Calculated properties

r2SCAN+rVV10 gives La,P-codoped polar orthorhombic HfO2 (Pca2₁) with 6.25% La and 6.25% P on the cation sites (zero stress, single Hf28La2P2O64 SQS, homogeneous polarization switching via the tetragonal phase) (remark: the polar phase is strongly distorted; the tetragonal structure is no minimum here, so the path may pass by others) a transition-state cell volume normalized per cation site of 34.30 Å³ and a calculated band gap (at the transition state) of 4.64 eV.
r2SCAN+rVV10 gives polar orthorhombic (Pca21) ZrO2 with Ba on 3.12% of the cation sites and Nb on 6.25% of the cation sites (stress-free, one quasi-random Zr29Nb2BaO64 cell, lowest unconstrained path found for polarization reversal in 32 formula units) a transition-state cell volume normalized per cation site of 34.49 Å³ and a calculated band gap (at the transition state) of 3.69 eV.